How well do first-principles methods describe VNiSb (F-43m)?

Lattice constant a
- calculated, DFT (PBEsol): 5.816 Å
- lab: 5.78 Å (half-Heusler)